crystal & symmetry & theory & remark & result \\
\hline
ScV$_{2}$B$_{6}$ & #191 & r²SCAN+D3(BJ)-ATM & - & E$_{f}$ -0.84 eV per atom \\
Hf2CrMn3 & R-3m & PBEsol+DMFT & - & largest persistent d-electron local moment in the paramagnet 1.154 Bohr magnetons; largest instantaneous d-electron local moment 2.389 Bohr magnetons \\
Mg$_{2}$MoWSe$_{8}$ & #3 & TPSS & doubtful: it includes the strain energy of another functional's geometry & mixing energy relative to MgMoSe$_{4}$ and MgWSe$_{4}$ in the P2/c structure -0.308 meV/atom \\
Fe2CoPd3 & P4/mmm & PBEsol & without LO-TO splitting & maximum zone-center phonon frequency (no LO-TO splitting) 252 cm⁻¹ \\